Computed values

Task: estimate the DFT-r2SCAN result for BaCu2Sb2 (P4/nmm).
Answer: crystal elongation from the Wulff construction 1.06, ECS flatness 1, average surface energy γ$_{avg}$ of the Wulff particle 0.57 J m⁻², E$_f$ of a 5 nm nanoparticle -0.438 eV per atom, ECS sphericity 0.94 and {001} Wulff area fraction 1.1 %

Q: What does DFT-r2SCAN give for Al3 Fe7 (C2/m, No. 12)?
A: The crystal elongation from the Wulff construction is 1.011, the ECS flatness is 1.01, the area fraction of the dominant facet family in the Wulff shape is 29 %, the average surface energy γ$_{avg}$ of the Wulff particle is 2.14 J m⁻², the E$_f$ of a 5 nm nanoparticle is 0.035 eV per atom and the ECS sphericity is 0.94.